Computed values

Li$_2$NbVF$_6$ (lithium niobium vanadium fluoride) (R3) by PBEsol+U (remark: doubtful: it includes the strain energy of another functional's geometry) -> formation energy referenced to the R3c phases of LiVF$_3$ and LiNbF$_3$ 338.4 meV per atom